Computed values

r2SCAN gives monoclinic Ca2PtScO6 (P21/c, no. 14) a mean phonon frequency (Ca) of 198 cm-1, a mean phonon frequency (Pt) of 205 cm-1, a mean phonon frequency (Sc) of 269 cm-1 and a mean phonon frequency (O) of 409 cm-1.

r2SCAN gives MnPtSb (F-43m) a mean phonon frequency (Mn) of 169 cm-1, a mean phonon frequency (Pt) of 104 cm-1 and a mean phonon frequency (Sb) of 141 cm-1.

r2SCAN predicts that monoclinic Eu2(CN2)Cl2 (C2/m, no. 12) has a mean phonon frequency (Eu) of 92 cm-1, a mean phonon frequency (C) of 846 cm-1, a mean phonon frequency (N) of 554 cm-1 and a mean phonon frequency (Cl) of 153 cm-1.

r2SCAN predicts that monoclinic Ba4LaRu3O12 (C2/m, no. 12) has a mean phonon frequency (Ba) of 86 cm-1, a mean phonon frequency (La) of 151 cm-1, a mean phonon frequency (Ru) of 258 cm-1 and a mean phonon frequency (O) of 368 cm-1.

r2SCAN predicts that monoclinic K3Gd(PO4)2 (P21/m, no. 11) has a mean phonon frequency (K) of 141 cm-1, a mean phonon frequency (Gd) of 129 cm-1, a mean phonon frequency (P) of 642 cm-1 and a mean phonon frequency (O) of 477 cm-1.

r2SCAN gives monoclinic Ba3Ca2Si2N6 (C2/c, no. 15) a mean phonon frequency (Ba) of 100 cm-1, a mean phonon frequency (Ca) of 216 cm-1, a mean phonon frequency (Si) of 492 cm-1 and a mean phonon frequency (N) of 466 cm-1.

r2SCAN predicts that orthorhombic calcium diselenite (CaSe2O5) (Pbcn, no. 60) has a mean phonon frequency (Ca) of 225 cm-1, a mean phonon frequency (Se) of 241 cm-1 and a mean phonon frequency (O) of 411 cm-1.

r2SCAN+rVV10 predicts that AlPSe3S (P1) has a mean phonon frequency (Al) of 311 cm-1, a mean phonon frequency (P) of 380 cm-1, a mean phonon frequency (Se) of 141 cm-1 and a mean phonon frequency (S) of 247 cm-1.

r2SCAN predicts that tetragonal SrRhGe3 (I4mm, no. 107) has a mean phonon frequency (Sr) of 117 cm-1, a mean phonon frequency (Rh) of 162 cm-1 and a mean phonon frequency (Ge) of 145 cm-1.

r2SCAN+rVV10 predicts that KNdTe4 (P4/nbm) has a mean phonon frequency (K) of 106 cm-1, a mean phonon frequency (Nd) of 104 cm-1 and a mean phonon frequency (Te) of 95 cm-1.

r2SCAN predicts that tetragonal lead(IV) sulfide (PbS2) (I4/mcm, no. 140) has a mean phonon frequency (Pb) of 52 cm-1 and a mean phonon frequency (S) of 204 cm-1.

r2SCAN predicts that α-lead(IV) oxide has a mean phonon frequency (Pb) of 129 cm-1 and a mean phonon frequency (O) of 386 cm-1.